Compound, Symmetry, Functional, Result
Fe7 O8, "P-1, No. 2", r2SCAN+U, E_above_hull 69 meV per atom; density 5.44 g/cm³
Mo6 O24 Rb8 Zr1, "C2/m, No. 12", r2SCAN, shear elastic modulus 11.2 GPa; E 29.6 GPa; Poisson's ratio (μ) 0.33; density 4.03 g/cm³; inverse volume compressibility 28.0 GPa; elastic anisotropy (universal index) 1.4
ScPtGe, Pnma, r2SCAN, Sc 3d PDOS per atom integrated over occupied states 1.8; normalized first moment of the occupied Sc 3d projected density of states about EF -2.44 eV; Pt 5d PDOS per atom integrated over occupied states 9.0; normalized first moment of the occupied Pt 5d projected density of states about EF -4.09 eV; Ge 4s PDOS per atom integrated over occupied states 1.4; normalized first moment of the occupied Ge 4s projected density of states about EF -9.48 eV
C4H6Cl4Cu4N4, "P2_1/c, No. 14", r2SCAN+rVV10, average Cu Bader charge 0.75 e; average C Bader charge 0.55 e; average N Bader charge -0.76 e; average H Bader charge 0.07 e; average Cl Bader charge -0.64 e